Computed values

1. theta-Al2O3 (C2/m), F on O's site next to interstitial H, charge -1, spin 1/2, on the O site with 3 Al at a mean 1.83 Å, about C1 symmetry: r2SCAN on HSE06 geometries (remark: this charge is never the stable one) total spin population on the Al atoms 0.57 electrons, total spin population on the F atoms 0.06 electrons, total spin population on the H atoms 0.03 electrons, total spin population on the O atoms 0.34 electrons